Computed values

NaLiTa2O6 in R3 by PBEsol -> directionally averaged hole effective mass (harmonic mean) 2.323 m_0